Sb2OS2 (C2/m) by r2SCAN+D3(BJ) => m_h* (harmonic average over directions) 1.413 m_e
C5H4Cl2OS2 (C2/c) by DFT-LDA => m_h* (harmonic average over directions) 1.504 m_e
ScIn3S6 (R-3) by r2SCAN meta-GGA => lattice parameter a 6.571 Å, c-axis lattice parameter 35.33 Å, mass density 4.388 g cm⁻³, mean distance to the closest neighbouring atom 2.564 Å, shortest Sc nearest-neighbour distance 2.569 Å, d_max from Sc to its first coordination shell 2.616 Å
BaCa3O4 (Pm-3m), on the lattice of SrCa3O4 by HSE06 hybrid DFT => Debye temperature from elastic wave velocities 534.7 K
PbSi9C2 (P3m1, no. 156) by DFT-LDA (remark: doubtful: it includes the strain energy of another functional's geometry) => E_form 0.74 eV/atom
LaCuAl (P-6m2, no. 187) by MS-PBEl => E_form -0.30 eV/atom
MnBi2O6 (P-31m, no. 162) by PET-OMat-S (machine-learned potential) (remark: not the ground state) => G_Hill 42.02 GPa, E_Hill 109.0 GPa, c11 191.8 GPa, c12 99.07 GPa, c13 49.81 GPa, c33 97.63 GPa
LiZrCoSi (F-43m, no. 216) by DFT (PBEsol) => lowest zone-center optical phonon frequency (negative if imaginary) 229.0 1/cm, mean electronic dielectric constant ε_∞ 19.69, n_avg (long-wavelength limit, mean over directions) 4.437, double refraction (n_e − n_o) 0.000
Cd2Ta2O7 (cadmium pyrotantalate) (C2/m, no. 12), at the lattice parameters of Ca2Ta2O7 by M05-2X => calculated band gap E_g 7.84 eV; vs experimental value: unstrained Cd2Ta2O7 (Fd-3m): band gap = 3.35 eV
Pt7Al (Fm-3m, no. 225), +1% uniaxial deformation along [111] by r2SCAN+SOC => atomic volume 15.1 Å³ per atom
BiZnPTe (R-3m) by HSEsol => calculated lowest direct bandgap 0.915 eV
Ir7Ni2 (P-31m, no. 162) by r2SCAN-L => N(E) within ~0.2 eV of E_F 1.252 states/eV per atom